Simulation summary

Be2SSe (space group #122) was studied in r²SCAN, where its elastic constant C13 equals 58.77 GPa, its elastic constant C33 equals 148.6 GPa, its elastic constant C44 equals 78.01 GPa, its Poisson's ratio (Hill average) equals 0.215, its longitudinal speed of sound in a polycrystal equals 7.119 km/s and its transverse speed of sound in a polycrystal equals 4.291 km/s.